Calculated properties

## otherwise H-passivated Si(001)-2×1 surface, reaction GeH3CH3(g) → GeH2CH3* + H* (dissociative adsorption) at the two atoms of one dimer (bare Si and bare Si), 2.36 nm² simulation cell
transition-state theory on r2SCAN+rVV10 results
remark: this method missed its lab check on barriers
log10 of the rate of crossing the barrier in s⁻¹ (from the gas at 1 Torr, per free site, 400 °C): 2.8
log10 of the rate of crossing the barrier in s⁻¹ (from the gas at 1 Torr, per free site, 600 °C): 2.6
log10 of the rate of crossing the barrier in s⁻¹ (from the gas at 1 Torr, per free site, 800 °C): 2.5
log10 of the rate of crossing the barrier in s⁻¹ (from the gas at 1 Torr, per free site, 1000 °C): 2.4
log10 of the rate constant of crossing the barrier in s⁻¹ (from the adsorbed state, 400 °C): 9.9
log10 of the rate constant of crossing the barrier in s⁻¹ (from the adsorbed state, 600 °C): 10.4

## hydroxylated (101) face of α-cristobalite SiO2 with 4.9 OH nm⁻² present as single silanols, band of the O-H stretch of weakly hydrogen-bonded OH bonded to Si (2 modes per cell) at the reacting site before the step O-H* + SiMe2(NMe2)2 → O-SiMe2(NMe2)* + HNMe2, slab model with a cell area of 1.6 nm²
DFT-PBEsol results
remark: such values missed their lab check in r2SCAN+rVV10
harmonic wavenumber (intensity-weighted mean): 3492 cm-1

## COOH adsorbate on Ni(111)
r2SCAN+rVV10//rev-vdW-DF2 results
remark: the same calculation in rev-vdW-DF2 missed its lab check
formation energy (against H2O(g), CH4(g) and H2(g)): 1.51 eV

## vanadium on Zr's site in free-standing monolayer 1T-ZrS2
DFT-HSE06 results
remark: such sites, shapes and spins missed their lab check
net spin moment (charge -2): 3 μB
distance from the V atom to its nearest neighbour, S (charge -2): 2.57 Å
Bader charge of the V atom (charge -2): 1.35 e

## hexagonal Ru (P63/mmc, No. 194), tin impurity atom on the (0001) facet, (01-19) vicinal slab, no reconstruction, alternating A/B steps, avg. terrace width 10.5 Å, step type: B (close-packed, triangular microfacet), coverage: 1 Sn per 8.1 Å of step, configuration: step-attached adatom
DFT-PBEsol results
remark: converged only to about 0.04 eV
change in the work function from the clean surface's: -0.05 eV

## HBr adsorbed on a free monolayer of MoS2, with one top S in 16 missing, coverage 0.72 per nm², intact
r2SCAN+rVV10 results
shortest nonbonded distance from adsorbate H to surface Mo: 3.26 Å
largest change in Br-H bond length on adsorption: 0.017 Å

## decomposition of surface-bound CH3F to surface-bound CH3 and fluorine adatom on Mo(321)
RPBE//rev-vdW-DF2 results
activation barrier from the adsorbed reactant: 0.52 eV
energy of the transition state relative to the gas-phase reactant: 0.45 eV

## gaseous SbO2, name: antimony dioxide
ωB97M-V//ωB97X-D3(BJ) results
remark: not checked against measurements; a ground state's spin is unsure
adiabatic ionization energy: 10.04 eV

## anatase-type TiO2 with Ti-site co-doping by 1 In and 1 P per 8 formula units, most stable ordering identified (Cm), optimized at zero stress
r2SCAN+rVV10 results
remark: not checked against measurements
mean bond length of Ti: 1.933 Å
shortest bond of Ti: 1.796 Å
effective coordination number of Ti: 5.7
largest displacement of Ti from its ideal site: 0.17 Å
mean bond length of In: 2.139 Å
shortest bond of In: 2.020 Å

## fluorosilicate glass (SiOF) with 7% F (modelled as Si36F8O68), reaction Si-O + HF → Si-F + H-O of one molecule with one Si-O bond, at one 1.63 Å bond picked for a low product, with the attacked Si bonded to 4 O, and the leaving O to 2 Si at an angle of 123° to the bond
transition-state theory on r2SCAN+rVV10 results
remark: not checked against measurements; the glass is a bond-switching model; may be several orders of magnitude too high; no tunnelling or back reaction
log10 of the rate constant in s⁻¹ (once the molecule is beside the bond, 25 °C): -6.3
log10 of the rate per bond in s⁻¹ (in equilibrium with the gas at 1 bar, 25 °C): -6.7

## SiH2I2* dissociation to SiHI2* + H* on Si-terminated RhSi(011), a MnP-type structure indexed with b < a < c
harmonic transition-state theory on RPBE//rev-vdW-DF2 results
remark: it probably has a faster way to split; the saddle is mainly another motion than the bond's breaking; the reactant is unbound in this method, so this means little
log10 of the forward rate constant in s⁻¹ (200 °C): 13.0
log10 of the forward rate constant in s⁻¹ (300 °C): 12.9
log10 of the forward rate constant in s⁻¹ (400 °C): 12.9

## hydrolytic cleavage of the Si-Si bond of SiH2(OH)-SiF3 in liquid water (cluster model for Si), +3 explicit H2O, pure H2O, associative
LC-ωPBE-D3(BJ)/SMD//B3LYP-D4 results
remark: this method missed its lab check
Gibbs energy barrier at 25 °C (largest rise from the reactants or any minimum reached first): 61.7 kJ/mol
log10 of the Eyring rate per bond in s⁻¹ (25 °C, in pure water): 2.0

## clean NiAl(110) surface, C atom (bonded to H and 2 C; one of 3 alike) of intact adsorbed pyridine, coverage = 1.08/nm2
r2SCAN ΔSCF on r2SCAN+rVV10 geometries results
remark: not checked against measurements; a charge-transfer final state, so the main line may lie higher
core-level C 1s binding-energy shift (relative to C bonded to H and 2 C in gaseous pyridine, 1.39 and 1.39 Å from its heavy neighbours, after adding the adsorbate-free surface's work function): -0.76 eV
final-state (screening) part of the C 1s shift (relative to C bonded to H and 2 C in gaseous pyridine, 1.39 and 1.39 Å from its heavy neighbours, after adding the adsorbate-free surface's work function): -2.59 eV

## gallium zinc oxide (amorphous, 2 Ga per 1 Zn), O atom (neighbours Ga at 1.90 Å (which has 5 O), Ga at 1.91 Å (3 O), Zn at 1.95 Å (4 O); 2.38 Å from the defect) at an O vacancy holding one H (charge -1; as H on metal; the missing O was bonded to 2 Ga and 1 Zn; nearest metals Ga at 1.4 Å, Zn at 1.5 Å, Ga at 2.1 Å, Zn at 3.1 Å and Ga at 3.3 Å)
DFT-r2SCAN results
remark: such values missed their lab check; a learned potential made the glass; metals trap two of the electrons, and in HSE06 such forms are almost never as stable as charge +1
quadrupole coupling C_Q of ¹⁷O: 6.11 MHz
field-gradient asymmetry η: 0.10

## amorphous-phase InGaZnO4, Zn atom (bonded to 5 O; 3.68 Å from the defect) at interstitial H (charge -1; as H on metal; nearest metals Zn at 1.7 Å, Zn at 1.8 Å, In at 2.2 Å, Zn at 2.5 Å and In at 3.2 Å)
HSE06 on r2SCAN geometries results
remark: such values missed their lab check; a learned potential made the glass; usually not the lowest form at this charge
quadrupole coupling C_Q of ⁶⁷Zn: -18.6 MHz

## pristine α-Al2O3(0001), surface Al atom (bonded to 3 O, and to C of the adsorbate; 0.6 Å above the adsorbate-free surface's top heavy atom; one of 2 alike) beside reacted AlMe3 (split into CH3Al (on O) and 2 × CH3 (on Al)), coverage = 0.73/nm2
r2SCAN on r2SCAN+rVV10 geometries results
remark: other products may be lower
Bader charge of Al (ground state): 2.43 e
Bader charge of Al (with the core hole, counting its charge): 2.79 e

## AlN, N on the Al site (NAl), charge -3, spin 1/2, about C1 symmetry, nucleus: Al with 4 N at 1.81 to 1.90 Å, 2.89 Å from the atom with the most spin
DFT-HSE06 results
remark: the isotropic part lacks core polarization
isotropic ²⁷Al hyperfine coupling a: -18.0 MHz
axial ²⁷Al hyperfine coupling b (A∥ = a + 2b): 1.11 MHz

## NH3 adsorbate on Pt(111)
RPBE//rev-vdW-DF2 results
remark: the same calculation in rev-vdW-DF2 missed its lab check on binding energies
harmonic free energy of adsorption at 10 Pa (200 °C): 0.53 eV
harmonic free energy of adsorption at 10 Pa (300 °C): 0.75 eV
harmonic free energy of adsorption at 10 Pa (400 °C): 0.96 eV

## w-GaN with 16.7% Sc on the cation sublattice, ordered as complete columns parallel to c, no applied stress or strain, Ga40Sc8N48 cell, mono-domain
DFT (LDA) results
remark: not checked against measurements
elastic constant C11: 320 GPa
elastic constant C12: 147 GPa
elastic constant C13: 117 GPa
elastic constant C33: 323 GPa
elastic constant C44: 84 GPa

## SiBrCl* dissociation to SiBr* and Cl* on C54-phase TiSi2(131) with mixed Si/Ti termination (indexed with a < b < c)
harmonic transition-state theory on optB88-vdW//rev-vdW-DF2 results
remark: the same calculation in rev-vdW-DF2 missed its lab check on barriers; a lower minimum than the products' lies just after the saddle
log10 of the backward rate constant in s⁻¹ (300 °C, per site at unit coverages): 12.5

## gas-phase reaction TaO(OiPr)3 → TaO(OH)(OiPr)2 + propene
CCSD(T)//PBE0-D3(BJ) results
remark: not checked against measurements
activation enthalpy at 298 K (one step): 247.3 kJ/mol

## amorphous In-Ga-Zn oxide (In:Ga:Zn = 4:1:1), H atom (of a hydroxyl; nearest O at 0.972 and 2.37 Å; its O has In at 2.24 Å (which has 6 O), In at 2.25 Å (6 O), In at 2.46 Å (5 O)) at an O vacancy holding two H (charge +2; as one H on metal and a hydroxyl; the missing O was bonded to 4 In; nearest metals In at 2.1 Å, In at 2.2 Å, In at 2.3 Å, In at 2.7 Å and In at 3.6 Å)
HSE06 on r2SCAN geometries results
remark: such values missed their lab check, which had only other elements; a learned potential made the glass; includes a lasting rearrangement of the glass
quadrupole coupling C_Q of ²H: 0.284 MHz
field-gradient asymmetry η: 0.02

## indium zinc oxide (amorphous, 1 In per 1 Zn), Zn atom (neighbours O at 1.91, 1.93 and 2.04 Å; H at 1.70 Å; nearest metal Zn at 2.97 Å; 1.7 Å from the defect) at an O vacancy holding two H (charge +2; as one H on metal and a hydroxyl; the missing O was bonded to 3 In and 1 Zn; nearest metals Zn at 1.9 Å, In at 2.2 Å, In at 2.2 Å, In at 2.7 Å and Zn at 3.3 Å)
DFT-r2SCAN results
remark: not checked against measurements; a learned potential made the glass; the structure isn't a minimum in HSE06; without the cell's charged background, about 0.2 eV higher per unit of positive charge; with the core hole its sign may differ
initial-state Zn 1s binding-energy shift (relative to its element's mean in the defect-free film): 0.88 eV
initial-state Zn 1s binding-energy shift (relative to the same atom without the defect): 0.94 eV

## CHCC(O)CHC* → CCHCO* + CHC* on Ir(211)
r2SCAN+rVV10//rev-vdW-DF2 results
remark: the same calculation in rev-vdW-DF2 missed its lab check
activation barrier from the adsorbed reactant: 1.01 eV